{"compound": "CrF6", "space_group": "R-3", "system": "2 GPa", "method": "LDA+U", "volume [Å³/atom]": 10}